First-principles data

Q: What does r²SCAN give for the (11-20) surface of Hf2NiCu3Ga2 (space group P3m1) (4.1 Å film)?
A: The N(E) within ~0.2 eV of EF is 0.658 states/eV per atom.

Task: estimate the BEEF-vdW result for a (110) slab of GeNi5 (space group Cmme, No. 67) (8.1 Å film).
Answer: N(E) within ~0.2 eV of EF 1.408 states/eV per atom, spin polarisation in the vicinity of the Fermi level -48.65 % and maximum local spin moment 0.418 Bohr magnetons

Task: estimate the vdW-DF2 result for a (001) film of La3Ni3Ge2 (about 8 Å thick (on the ordered crystal's own axes), with Sc for the outermost La).
Answer: N(E) within ~0.2 eV of EF 1.336 states/eV per atom

Task: estimate the DFT-LDA result for the (110) surface of Rh3Co7 (space group Amm2) (7.8 Å film).
Answer: N(E) within ~0.2 eV of EF 1.340 states/eV per atom, spin polarisation in the vicinity of the Fermi level -38.21 % and maximum local spin moment 1.958 Bohr magnetons

Q: What does HSE give for Ca3Al2Si2 (space group Immm)?
A: The N(E) within ~0.2 eV of EF is 0.219 states/eV per atom.

Q: What does GGA-PBEsol give for CoCu4Pt2 (space group Immm, No. 71)?
A: The N(E) within ~0.2 eV of EF is 0.866 states/eV per atom, the spin polarisation in the vicinity of the Fermi level is -61.01 % and the maximum local spin moment is 1.761 Bohr magnetons.

Q: What does r²SCAN+D4 give for a (11-20) slab of Al2Au2BaMg (space group P-3m1, No. 164) (6.7 Å film)?
A: The N(E) within ~0.2 eV of EF is 0.643 states/eV per atom.

Task: estimate the GGA-PBEsol result for TaPt (space group P4/nmm).
Answer: N(E) within ~0.2 eV of EF 0.473 states/eV per atom, avg. Fermi velocity vF 5.170 10⁵ m/s, polycrystalline shear modulus in the Voigt-Reuss-Hill approximation 88.97 GPa, polycrystalline Young's modulus (Hill) 239.0 GPa, elastic constant C11 313.3 GPa and elastic constant C12 262.7 GPa

Task: estimate the HSE12 result for a (10-10) slab of Al3In2RhY3 (space group P-62m, No. 189) (18.5 Å film) (remark: doubtful).
Answer: N(E) within ~0.2 eV of EF 0.437 states/eV per atom

Q: What does GGA-PBEsol give for a (11-20) slab of Au2BaLaSn2 (space group P-3m1, No. 164) (4.8 Å film)?
A: The N(E) within ~0.2 eV of EF is 0.808 states/eV per atom.

Task: estimate the mBEEF result for a (100) slab of BaGa2InZn (space group Imm2, No. 44) (11.3 Å film) (remark: doubtful).
Answer: N(E) within ~0.2 eV of EF 0.434 states/eV per atom

Task: estimate the HSE result for a (110) slab of AgBa2 (space group I4/mmm, No. 139) (11.5 Å film).
Answer: N(E) within ~0.2 eV of EF 0.993 states/eV per atom

Q: What does GGA-PBEsol give for a (010) slab of Bi2Rh2Sr (space group P2_1/m, No. 11) (4.7 Å film)?
A: The N(E) within ~0.2 eV of EF is 0.572 states/eV per atom.

Task: estimate the r²SCAN result for a (101) slab of Mo2Ti3Zn (space group P4/mmm, No. 123) (6.0 Å film) (remark: doubtful: the average over energy may be far from the value at the Fermi level itself, and can even change the other way).
Answer: N(E) within ~0.2 eV of EF 1.080 states/eV per atom

Q: What does HSE06+D3(BJ) give for a sheet of Fe2NiTe2 (space group Ibam) (2 layers)?
A: The N(E) within ~0.2 eV of EF is 0.201 states/eV per atom, the spin polarisation in the vicinity of the Fermi level is -3.01 % and the maximum local spin moment is 3.371 Bohr magnetons.

Task: estimate the HSE result for GaIr2Zn (space group P4/mmm, No. 123).
Answer: N(E) within ~0.2 eV of EF 0.181 states/eV per atom and avg. Fermi velocity vF 11.61 10⁵ m/s

Task: estimate the HSE result for the (100) surface of MnCo4Ni4 (space group I4/mmm) (14.8 Å film).
Answer: N(E) within ~0.2 eV of EF 0.269 states/eV per atom, spin polarisation in the vicinity of the Fermi level 0.82 % and maximum local spin moment 3.838 Bohr magnetons

Task: estimate the r²SCAN+rVV10 result for ScTi2Zn6 (space group P6/mmm).
Answer: N(E) within ~0.2 eV of EF 0.739 states/eV per atom

Q: What does rev-vdW-DF2 give for the (10-10) surface of ScS (space group P63/mmc) (6.1 Å film)?
A: The N(E) within ~0.2 eV of EF is 0.555 states/eV per atom.

Q: What does rVV10 give for a nanosheet of Nb2PdTe6 (space group C2/m, No. 12) (1 layer)?
A: The N(E) within ~0.2 eV of EF is 0.302 states/eV per atom.

Task: estimate the r²SCAN result for a (001) slab of MgScZn3 (space group Cmcm, No. 63) (4.3 Å film).
Answer: N(E) within ~0.2 eV of EF 0.783 states/eV per atom

Task: estimate the GGA-PBEsol result for a (11-20) slab of C2SSbZr4 (space group P-6m2, No. 187) (8.5 Å film).
Answer: N(E) within ~0.2 eV of EF 0.534 states/eV per atom

Task: estimate the GGA-PBEsol result for a (11-20) slab of Al3Cu3Pt4 (space group P3m1, No. 156) (8.3 Å film).
Answer: N(E) within ~0.2 eV of EF 0.387 states/eV per atom

Task: estimate the r²SCAN result for the (11-20) surface of Sc2NS (space group P63/mmc) (5.0 Å film).
Answer: N(E) within ~0.2 eV of EF 0.765 states/eV per atom

Q: What does HSE give for the (010) surface of Hf2NiGe2 (space group C2/m) (5.9 Å film)?
A: The N(E) within ~0.2 eV of EF is 0.562 states/eV per atom.

Q: What does r²SCAN give for a (10-11)-oriented slab of BaFe2H6 (about 9 Å thick (on the ordered crystal's own axes), with F for the outermost H)?
A: The N(E) within ~0.2 eV of EF is 0.152 states/eV per atom, the spin polarisation in the vicinity of the Fermi level is -32.41 % and the maximum local spin moment is 3.167 Bohr magnetons.

Task: estimate the GGA-PBEsol result for a (11-20) slab of Mo4NbRu2Ti (space group R-3m, No. 166) (6.6 Å film).
Answer: N(E) within ~0.2 eV of EF 1.187 states/eV per atom

Q: What does GGA-PBEsol give for the (10-10) surface of TiNbAl (space group P63/mmc) (7.9 Å film) (remark: doubtful)?
A: The N(E) within ~0.2 eV of EF is 1.042 states/eV per atom.

Q: What does GGA-PBEsol give for Ba6CaMg (space group I4/mmm, No. 139)?
A: The N(E) within ~0.2 eV of EF is 1.542 states/eV per atom, the polycrystalline shear modulus in the Voigt-Reuss-Hill approximation is 5.57 GPa, the polycrystalline Young's modulus (Hill) is 14.00 GPa, the elastic constant C11 is 21.38 GPa, the elastic constant C12 is 1.37 GPa and the elastic constant C13 is 8.79 GPa.

Q: What does GGA-PBEsol give for a (100) slab of Ba3Ga2Pd2 (space group Immm, No. 71) (8.7 Å film)?
A: The N(E) within ~0.2 eV of EF is 0.716 states/eV per atom.

Q: What does r²SCAN give for a (101)-oriented slab of ScSeZr (about 10 Å thick (on the ordered crystal's own axes), with Y for the outermost Sc)?
A: The N(E) within ~0.2 eV of EF is 0.832 states/eV per atom.

Task: estimate the MS1 result for a (100) slab of CGeSiSn (space group Pmm2, No. 25) (16.2 Å film).
Answer: N(E) within ~0.2 eV of EF 0.123 states/eV per atom